Calculations on Si-doped BAs (F-43m, 5.7×10²⁰ cm⁻³, 1.56% of B sites substituted) (periodic array of neutral dopants, at the undoped r2SCAN lattice, no spin-orbit coupling) with TASK on r2SCAN geometries (remark: the same calculation in HSE06 missed its lab check) yield a theoretical Δ(EC − EV) on doping for the host-like band edges of -0.049 eV.
With DFT (r2SCAN), we obtain for Al-doped InAs (F-43m, 2.8×10²⁰ cm⁻³, 1.56% of In sites substituted) (periodic array of neutral dopants, at the undoped r2SCAN+rVV10 lattice, no spin-orbit coupling) (remark: the same calculation in HSE06 missed its lab check) a theoretical Δ(EC − EV) on doping for the host-like band edges of 0.015 eV.
With TASK on r2SCAN+rVV10 geometries, we obtain for 2H-MoTe2 (P63/mmc) with Ru on 4.17% of the Mo sites (5.4×10²⁰ cm⁻³) (bulk layered crystal, periodic array of neutral dopants, at the undoped r2SCAN+rVV10 lattice, site symmetry mm2, no spin-orbit coupling) (remark: not checked against measurements; another form is close in energy, and other methods may prefer it; other states lie between the host-like edges) a theoretical Δ(EC − EV) on doping for the host-like band edges of 0.032 eV.
Calculations on Si-doped AlSb (F-43m, 2.7×10²⁰ cm⁻³, 1.56% of Sb sites substituted) (periodic array of neutral dopants, at the undoped r2SCAN+rVV10 lattice, no spin-orbit coupling) with DFT (r2SCAN) (remark: the same calculation in HSE06 missed its lab check) yield a theoretical Δ(EC − EV) on doping for the host-like band edges of -0.019 eV.
Calculations on Sc-doped GaSb (F-43m, 5.5×10²⁰ cm⁻³, 3.12% of Ga sites substituted) (periodic array of neutral dopants, at the undoped r2SCAN+rVV10 lattice, no spin-orbit coupling) with LAK on r2SCAN geometries (remark: the same calculation in HSE06 missed its lab check) yield a theoretical Δ(EC − EV) on doping for the host-like band edges of 0.120 eV.
With TASK on r2SCAN geometries, we obtain for I-doped CdTe (F-43m, 2.3×10²⁰ cm⁻³, 1.56% of Te sites substituted) (periodic array of neutral dopants, at the undoped r2SCAN+rVV10 lattice, no spin-orbit coupling) (remark: the same calculation in HSE06 missed its lab check) a theoretical Δ(EC − EV) on doping for the host-like band edges of -0.015 eV.
Calculations on GaN (P63mc) with Zr on 6.25% of the Ga sites (2.7×10²¹ cm⁻³) (periodic array of neutral dopants, at the undoped r2SCAN lattice, no spin-orbit coupling) with HSE06 on r2SCAN geometries (remark: this method missed its lab check; dopant states pin the Fermi level, so the carrier count is an estimate) yield a theoretical Δ(EC − EV) on doping for the host-like band edges of -0.061 eV.
Calculations on F-43m BAs with [Si_As] = 2.3×10²¹ cm⁻³ (6.25% of As sites) (periodic array of neutral dopants, at the undoped r2SCAN lattice, no spin-orbit coupling) with LAK on r2SCAN geometries (remark: the same calculation in HSE06 missed its lab check) yield a theoretical Δ(EC − EV) on doping for the host-like band edges of -0.075 eV.
Calculations on HfS2 (P-3m1) with P on 1.04% of the S sites (3.1×10²⁰ cm⁻³) (bulk layered crystal, periodic array of neutral dopants, at the undoped r2SCAN+rVV10 lattice, no spin-orbit coupling) with LAK on r2SCAN+rVV10 geometries (remark: not checked against measurements; other states lie between the host-like edges) yield a theoretical Δ(EC − EV) on doping for the host-like band edges of 0.001 eV.
With LAK on r2SCAN+rVV10 geometries, we obtain for 2H-WS2 (P63/mmc) with Cl on 6.25% of the S sites (2.3×10²¹ cm⁻³) (bulk layered crystal, periodic array of neutral dopants, at the undoped r2SCAN+rVV10 lattice, site symmetry 3m, no spin-orbit coupling) (remark: the same calculation in HSE06 missed its lab check; another form is close in energy, and other methods may prefer it; its carriers are neither clearly free nor bound) a theoretical Δ(EC − EV) on doping for the host-like band edges of -0.146 eV.
With LAK on r2SCAN geometries, we obtain for 4H-SiC:Pb (P63mc, 1.56% of Si sites, [Pb] = 7.6×10²⁰ cm⁻³) (periodic array of neutral dopants, site beside 4 C (hexagonal), at the undoped r2SCAN lattice, site symmetry 3m, no spin-orbit coupling) (remark: the same calculation in HSE06 missed its lab check; another form is close in energy, and other methods may prefer it) a theoretical Δ(EC − EV) on doping for the host-like band edges of -0.029 eV.
With TASK on r2SCAN+rVV10 geometries, we obtain for 2H-MoTe2 (P63/mmc) with O on 1% of the Te sites (2.6×10²⁰ cm⁻³) (bulk layered crystal, periodic array of neutral dopants, at the undoped r2SCAN+rVV10 lattice, no spin-orbit coupling) (remark: the same calculation in HSE06 missed its lab check; other states lie between the host-like edges) a theoretical Δ(EC − EV) on doping for the host-like band edges of -0.018 eV.
With LAK on r2SCAN geometries, we obtain for anatase TiO2 (I41/amd) doped with Zr on 3.12% of the Ti sites (9.1×10²⁰ cm⁻³) (periodic array of neutral dopants, at the undoped r2SCAN lattice, no spin-orbit coupling) (remark: the same calculation in HSE06 missed its lab check) a theoretical Δ(EC − EV) on doping for the host-like band edges of 0.031 eV.
Calculations on MgZnO2 (Pmc2₁) with Ge replacing 3.12% of the Mg atoms, a dopant density of 6.6×10²⁰ cm⁻³ (ordered alloy, periodic array of neutral dopants, at the undoped r2SCAN lattice, no spin-orbit coupling) with TASK on r2SCAN geometries (remark: not checked against measurements; other states lie between the host-like edges) yield a theoretical Δ(EC − EV) on doping for the host-like band edges of 0.177 eV.
Calculations on Si-doped AlP (F-43m, 3.8×10²⁰ cm⁻³, 1.56% of Al sites substituted) (periodic array of neutral dopants, at the undoped r2SCAN lattice, no spin-orbit coupling) with HSE06 on r2SCAN geometries (remark: this method missed its lab check) yield a theoretical Δ(EC − EV) on doping for the host-like band edges of -0.040 eV.
Calculations on Tl-doped InAs (F-43m, 2.8×10²⁰ cm⁻³, 1.56% of In sites substituted) (periodic array of neutral dopants, at the undoped r2SCAN+rVV10 lattice, no spin-orbit coupling) with TASK on r2SCAN geometries (remark: the same calculation in HSE06 missed its lab check) yield a theoretical Δ(EC − EV) on doping for the host-like band edges of -0.038 eV.